Calculated properties

| compound | space group | case | method | remark | result |
|---|---|---|---|---|---|
| gas-phase dissociative electron attachment e⁻ + BMe2(OH) → BMe2 + OH⁻ | - | - | r²SCAN-D4//ωB97X-D3(BJ) | not checked against measurements | thermochemical threshold energy at 0 K 4.50 eV |
| rhodium silicide | P2_13, no. 198 | isolated [110] nanowire with a diameter of 0.59 nm, made, modeled as a periodic Rh7Si7 cell of 14 atoms | RPBE on rescaled r²SCAN geometries | - | density of states at the Fermi level 0.654 states/(eV atom) |
| amorphous In-Ga-Zn-O (In:Ga:Zn = 4:1:1) | - | In atom (bonded to 5 O; 3.80 Å from the defect) at interstitial H (charge -1; as H on metal; nearest metals Zn at 1.8 Å, In at 1.8 Å, In at 2.8 Å, Ga at 2.9 Å and In at 3.0 Å) | LAK on r²SCAN geometries | such values missed their lab check, which had only other elements; a learned potential made the glass; usually not the lowest form at this charge | quadrupole coupling C_Q of ¹¹⁵In 314 MHz |
| clean Mo(110) surface | - | Cl atom (bonded to 3 Mo of the surface; one of 3 alike) of reacted InCl3 (split into In (on Mo) and 3 × Cl (on Mo)), surface concentration Γ = 0.89 nm⁻² | RPBE ΔSCF on r²SCAN+rVV10 geometries | not checked against measurements; other products may be lower | core-level Cl 2p3/2 binding-energy shift (relative to Cl bonded to In in gaseous InCl3, after adding the adsorbate-free surface's work function) -2.01 eV |
| MoF3 adsorbed on Mo/N-terminated β-Mo2N(001) | - | - | detailed balance with unit sticking on RPBE//rev-vdW-DF2 | the same calculation in rev-vdW-DF2 missed its lab check on binding energies | log10 of the desorption rate constant in s⁻¹ (200 °C) -15.8; log10 of the desorption rate constant in s⁻¹ (300 °C) -9.8; log10 of the desorption rate constant in s⁻¹ (400 °C) -5.6 |
| gaseous B(O)H | - | name: hydridooxoboron | ωB97M-V//ωB97X-D3(BJ) | - | change in the cation's energy on relaxing from the neutral's geometry -0.35 eV |
| amorphous In-Ga-Zn-O (In:Ga:Zn = 2:1:1) | - | In atom (bonded to 5 O; to 6 O without the defect; 2.60 Å from the defect) at an O vacancy holding one H (charge -1; as H on metal; the missing O was bonded to 3 In and 1 Zn; nearest metals Ga at 1.6 Å, In at 1.7 Å, In at 2.4 Å, Zn at 3.0 Å and In at 3.6 Å) | r²SCAN | not checked against measurements; a learned potential made the glass; metals trap two of the electrons, and in HSE06 such forms are almost never as stable as charge +1; without the cell's charged background, about 0.2 eV higher per unit of positive charge; with the core hole its sign may differ | initial-state In 1s binding-energy shift (relative to its element's mean in the defect-free film) -0.04 eV; initial-state In 1s binding-energy shift (relative to the same atom without the defect) -0.19 eV |
| wurtzite gallium(III) nitride | - | Mg substitutional on Ga (Mg_Ga) | DD-RSH-CAM | a further charge may be stable; this method missed its lab check | highest stable charge 0.00 e; lowest stable charge -1 e |
| SiF2N(CH3)2 adsorbed on the Si-terminated CoSi2(111) surface | - | - | rev-vdW-DF2 | - | shortest bond from adsorbate N to surface Si 1.99 Å; shortest bond from adsorbate Si to surface Co 2.22 Å; shortest bond from adsorbate Si to surface Si 2.67 Å; C-N bond length within the adsorbate 1.49 Å; N-Si bond length within the adsorbate 1.87 Å; Si-F bond length within the adsorbate 1.62 Å |
| amorphous Si3N4 bearing 4.3 fluorine atoms and 4.3 NH groups per square nanometer | - | reaction Mo(CO)6 → MoC6O6* (in which the surface's Si-N bond parts), in-plane cell area 1.16 nm², pressure of the gas 10 Pa | transition-state theory on optB88-vdW//r²SCAN+rVV10 | r2SCAN+rVV10 missed its lab check on sticking probabilities; its edge-sharing tetrahedra may be unusually reactive; one patch of a glass that a learned potential made; the slab has a lower form; with estimated vibrations | log10 of the net rate per site in s⁻¹, ignoring competing reactions (150 °C) -16.8; log10 of the net rate per site in s⁻¹, ignoring competing reactions (250 °C) -13.6; log10 of the net rate per site in s⁻¹, ignoring competing reactions (350 °C) -11.3; log10 of the net rate per site in s⁻¹, ignoring competing reactions (450 °C) -10.0 |
| bcc W(110) / L10 TiAl(101) junction | - | listed bottom to top, 12:6 surface-cell match, strain ≤ 2.4%, close-packed rows parallel | r²SCAN | an idealized interface | interlayer spacing (between the lower W and the upper TiAl) 2.27 Å; shortest W-Al distance (between the lower W and the upper TiAl) 2.67 Å; shortest W-Ti distance (between the lower W and the upper TiAl) 2.70 Å |
| 4H-structured CaTiO3 | - | zero applied stress | GGA-PBEsol | not checked against measurements; the 4H hexagonal cell's phonons weren't tested | energy relative to the perovskite phase 413.4 meV per formula unit |
| amorphous indium gallium oxide with an atomic In:Ga ratio of 2:1 | - | In atom (bonded to 5 O; to 6 O without the defect; 2.63 Å from the defect) at an O vacancy (charge +2; the missing O was bonded to 2 In and 2 Ga; nearest metals Ga at 2.2 Å, In at 2.6 Å, In at 2.7 Å, Ga at 2.7 Å and Ga at 3.4 Å) | LAK on r²SCAN geometries | such values missed their lab check, which had only other elements; a learned potential made the glass | quadrupole coupling C_Q of ¹¹⁵In 207 MHz |
| CH3CH(CH3)NC(CH3)N* dissociation to CH3C(CH3)NC(CH3)N* + H* at the (111) surface of copper | - | - | harmonic transition-state theory on RPBE//rev-vdW-DF2 | - | log10 of the forward rate constant in s⁻¹ (200 °C) 4.4; log10 of the forward rate constant in s⁻¹ (300 °C) 6.0; log10 of the forward rate constant in s⁻¹ (400 °C) 7.1; log10 of the backward rate constant in s⁻¹ (300 °C, per site at unit coverages) 5.7 |
| amorphous In-Zn oxide (In:Zn = 1:1) | - | O atom (bonded to 4 In; 2.65 Å from the defect) at interstitial H (charge -1; as a hydroxyl; nearest metals Zn at 2.0 Å, In at 2.4 Å, In at 2.7 Å, In at 2.7 Å and In at 3.0 Å) | LAK on r²SCAN geometries | such values missed their lab check; a learned potential made the glass; metals trap two of the electrons, and in HSE06 such forms are almost never as stable as charge +1 | quadrupole coupling C_Q of ¹⁷O 2.18 MHz |
| gaseous dmp⁻ | - | singlet, anion of: 3-dimethylaminopropyl radical | ωB97X-D3(BJ) | - | C-C bond length 1.532 Å; shortest C-H bond length 1.102 Å; longest C-H bond length 1.123 Å; shortest C-N bond length 1.446 Å; longest C-N bond length 1.477 Å |
| gas-phase dissociative ionization e⁻ + CuCl(C2Me2) → Cu(C2Me2)⁺ + Cl + 2 e⁻ | - | C2Me2: 2-butyne | r²SCAN-D4//ωB97X-D3(BJ) | not checked against measurements | thermochemical threshold energy at 0 K 11.05 eV |
| indium(III) phosphide | F-43m, no. 216 | 1/2[1-10](111) slip, shuffle-type slip, interplanar direction extended by 3%, energy counted with the work against the fixed normal stress | r²SCAN | not checked against measurements | unstable stacking fault energy (relaxed only along the normal) 1017 mJ/m²; fraction of the slip at the energy's maximum (relaxed only along the normal) 0.5; greatest restoring stress (relaxed only along the normal) 8.08 GPa |
| rock-salt phase of AlN containing 18.8 at.% Ca (cation basis) with a compensating N-site vacancy fraction of 6.25% | - | zero external stress, random alloy modelled by one Al39Ca9N45 SQS | HSE06 on r²SCAN+rVV10 geometries | not checked against measurements | highest filled level relative to the wurtzite phase's (aligned at the anions) 0.33 eV; lowest empty level relative to the wurtzite phase's (aligned at the anions) 1.47 eV |
| the gas-phase reaction GaBr3 → GaBr2 + Br | - | - | a collision-limit estimate on CCSD(T)//PBE0-D3(BJ) | not checked against measurements | log10 of an upper bound on the high-pressure rate constant in s⁻¹ (200 °C) -20.7; log10 of an upper bound on the high-pressure rate constant in s⁻¹ (300 °C) -14.1; log10 of an upper bound on the high-pressure rate constant in s⁻¹ (400 °C) -9.4 |
| free-standing 2H-MoSe2 monolayer with In at the Mo site | - | - | HSE | a charge is only barely stable | most stable charge with Fermi level in mid gap 0.00 e; highest stable charge 1 e; lowest stable charge -2 e |
| wurtzite GaN with 12.5% Sr and 12.5% Ti on the cation sublattice | - | zero external stress, random alloy modelled by one Ga36Sr6Ti6N48 SQS | GGA-PBEsol | not checked against measurements | electromechanical coupling kt² 2.3 % |
| Ta(NH2)Br3* → TaBr3* + NH2* on the N-terminated ε-TaN(10-11) surface | - | - | harmonic transition-state theory on optB88-vdW//rev-vdW-DF2 | the same calculation in rev-vdW-DF2 missed its lab check on barriers; an earlier saddle may be higher; further bonds break past the saddle | log10 of the forward rate constant in s⁻¹ (200 °C) 6.1; log10 of the forward rate constant in s⁻¹ (300 °C) 7.3; log10 of the forward rate constant in s⁻¹ (400 °C) 8.2; log10 of the backward rate constant in s⁻¹ (300 °C, per site at unit coverages) 3.1 |
| reaction Co(tmeda)Cl* → CoCl* + tmeda* on Co/Si-terminated CoSi(100) precovered with 15.4 Si per nm² | - | 1.56 nm² cell, tmeda: tetramethylethylenediamine | harmonic transition-state theory on r²SCAN+rVV10//rev-vdW-DF2 | the same calculation in rev-vdW-DF2 missed its lab check on clean surfaces' barriers; the surface itself rearranges; the layer rearranges into a higher form than its reference, and a lower one may exist; an adsorbed state may be short-lived; the saddle has no imaginary mode on a rigid slab; the layer is metastable; a lower path, on which other bonds change too, may exist; DFT didn't follow the whole path; the saddle is mainly another motion than the bond's breaking; the slab's lower magnetic state isn't used | log10 of the backward rate constant in s⁻¹ (300 °C, per site at unit coverages) 5.2 |